DFT results

According to HSE06, P on the Te site (P_Te) (site 4 of 4) in a sheet of ZrTiSe₂Te₂ (site fraction 1/12) has a work function of 5.41 eV.

At the HSE03 level, a neutral vacant Rh site (Va_Rh) in TaRh (P4/nmm) (32 atoms/cell) shows a density of states within about 0.4 eV of the Fermi level of 0.669 states/eV per atom.

At the OFR2 level, Ti substituting for Ta in Ta2Nb2Ru (I4/mmm) (1 in 10) shows a density of states within about 0.4 eV of the Fermi level of 0.682 states/eV per atom.

At the r2SCAN level, F on the O site (F_O) in LaIrSbO₆ (P312) (site fraction 1/18) (remark: doubtful: the reference from which the result counts may be unsound) shows a substitution energy of -1.04 eV.

According to r2SCAN, Pd on the Cu site (Pd_Cu) (next to 4 Al and 8 Cu) in Cu₅Al₄ (I4/mmm) (site fraction 1/15) has a lattice constant a of 7.883 Å, a lattice constant c of 3.758 Å, a mean distance from the doped site to its 12 nearest neighbours of 2.635 Å and a change in volume per atom of 0.853 %.

According to PBEsol, Cu on the In site (Cu_In) (site 2 of 2) in super-Cmcm indium antimonide (site fraction 1/12) has a lattice constant a of 5.963 Å, a lattice constant b of 6.169 Å, a lattice constant c of 17.29 Å, a mean distance from the doped site to its 8 nearest neighbours of 3.060 Å and a change in volume per atom of -2.695 %.

At the HSE06 level, a neutral Ca vacancy in CaCuPtGe2 (I-4m2) (25-atom cell, from the pure elements) (remark: doubtful: it includes the strain energy of another functional's geometry) shows a formation energy of 3.51 eV.

According to r2SCAN, Pb substituting for Bi in BiTlF6 (R-3) (1 in 4) has a lattice constant a of 5.391 Å, a lattice constant c of 16.09 Å, a mean distance from the doped site to its 6 nearest neighbours of 2.245 Å and a change in volume per atom of -0.800 %.

At the PBEsol level, a neutral interstitial H atom (Hᵢ) in RhPd₃ (Pm-3m) (32-atom supercell, Pd-rich conditions) shows a formation energy of -0.18 eV.

At the PBEsol level, As on the Sb site (As_Sb) in Hf₃Ti₇Ga₃Sb₃ (P-62m) (site fraction 1/6) shows a density of states within about 0.4 eV of the Fermi level of 0.740 states/eV per atom.

According to HSE06+D3(BJ), Bi on the Se site (Bi_Se) (site 1 of 3) in TaW₃Se₆Te₂ (Pmm2) (8.33% Bi doping) has a density of states within about 0.4 eV of the Fermi level of 0.321 states/eV per atom.

At the PBEsol level, Ti4C3Bi (P63/mmc) shows a density of states within about 0.4 eV of the Fermi level of 0.469 states/eV per atom.

According to HSE06, Ir on the In site (Ir_In) in corundum-type indium(III) oxide (site fraction 1/12) (remark: doubtful) has a theoretical widest gap near the Fermi level of 1.481 eV. In the lab, undoped In2O3 (corundum type, R-3c) shows a band gap of 3.0 eV (approximate).

According to r2SCAN, Se on the Br site (Se_Br) in Rb₃ScBr₆ (R-3) (site fraction 1/18) has a mean distance from the doped site to its nearest neighbour of 2.624 Å and a change in volume per atom of -2.783 %.

At the r2SCAN level, a neutral vacant Al site (Va_Al) (site 2 of 3) in Ni₆GaAl₅ (Cmmm) (36-atom supercell, referenced to the pure elements) shows a formation energy of 2.58 eV.

According to SevenNet-0 (machine-learned potential), a neutral Al-on-Hf antisite (Al_Hf) in HfIr₄Al₃ (P4/mmm) (32-atom supercell, referenced to the pure elements) has a formation energy of 0.23 eV.

According to r2SCAN, the (11-20) MgHfAs₂ surface (R3m) (5.7 Å slab) has an electron affinity of 4.50 eV.

According to HSE06, the (101) surface of Nb2Co2In (P4/mbm) (4.2 Å film) has a theoretical band gap of 0.00 eV.

At the PBEsol+DMFT level, TiMo₃S₄Se₄ (P3m1) shows a largest lasting moment of a d shell in the paramagnet of 0.016 μB and a largest instantaneous moment of a d shell of 1.747 μB.

According to GW (G0W0 from r2SCAN), a neutral Te-on-Zn antisite (Te_Zn) in CdZn₃S₃Te (R3m) (32 atoms/cell) has a theoretical widest gap near the Fermi level of 1.578 eV and a theoretical gap between filled and empty levels of 1.578 eV.

At the v2-sregTM level, the (100) surface of Ca2Ir2Ni (Immm) (6.5 Å film) shows a work function of 3.58 eV.

According to r2SCAN, the (10-10) IrCu₃ surface (P6₃/mmc) (13.4 Å slab) has a density of states within about 0.2 eV of the Fermi level of 0.941 states/eV per atom.

At the HLE17 level, BiSbGa₂O₆ (Cm) shows a hole mass (harmonic mean over directions) of 1.714 m_e.

According to rev-vdW-DF2, the (001) Hf₂TaNbGe₂ surface (Immm) (22.0 Å slab) has a density of states within about 0.2 eV of the Fermi level of 0.585 states/eV per atom.

According to HSE06, the (010) Ga₂Si₂O₇ surface (P2₁/c) (9.4 Å slab) has a mean distance to the nearest neighbour of 1.672 Å, a distance between the film's outermost nuclei of 8.588 Å and a shortest distance between two atoms of 1.576 Å.

At the PBEsol level, La₂PtSi₂ (C2/m) (remark: without LO-TO splitting) shows a highest zone-center phonon frequency of 404 cm⁻¹.

According to r2SCAN, the (010) TiNb₂Mo₃ surface (Cmm2) (4.5 Å slab) has a surface energy of 2.53 J/m².

At the HSE06 level, VWO₅ (C2/c) shows a density of states within about 0.4 eV of the Fermi level of 0.314 states/eV per atom.

According to r2SCAN, Br on the S site (Br_S) (site 1 of 6) in ordered ZnS₀.₇₅Se₀.₂₅ (Cm) (site fraction 1/12) has a theoretical widest gap near the Fermi level of 2.069 eV and a theoretical gap between filled and empty levels of 0.000 eV.

According to r2SCAN+SOC, the (100) Sc₅GeSe₅ surface (C2/m) (5.7 Å slab) has a density of states within about 0.2 eV of the Fermi level of 0.329 states/eV per atom.

According to BEEF-vdW, a neutral Nb-on-Ga antisite in NbZn2Ga (P4/mmm) (32-atom cell, from the pure elements) (remark: doubtful: it includes the strain energy of another functional's geometry) has a formation energy of 1.72 eV.

According to PBEsol, Hf2NiSi2 (C2/m) has a lowest optical phonon at the zone centre (negative if imaginary) of 90.66 cm⁻¹.